| formula | system | functional | remark | log10 of net reaction events per site per second at 150 °C, disregarding competing reactions | log10 of net reaction events per site per second at 250 °C, disregarding competing reactions | log10 of net reaction events per site per second at 350 °C, disregarding competing reactions |
|---|---|---|---|---|---|---|
| amorphous SiO2 with 4.1 OH per nm² | reaction [C4H9O3P]H* + Hf(NMe2)4 → [C4H9O3P]Hf(NMe2)3* + HNMe2 (Hf(NMe2)4 = tetrakis(dimethylamido)hafnium) at a full inhibitor layer of butylphosphonic acid (bound by BuPO3H2 + OH* → PC4H10O3* + H2O; 3.4 per nm²), 1.45 nm² cell, gas at 10 Pa | transition-state theory on r²SCAN+rVV10 | not checked against measurements; a chelated product may be lower; from a constrained structure, not a true saddle; one patch of a glass that a learned potential made; the slab has a lower form; the top may be a constrained point on the way into the layer; with estimated vibrations | -0.2 | -1.2 | -1.8 |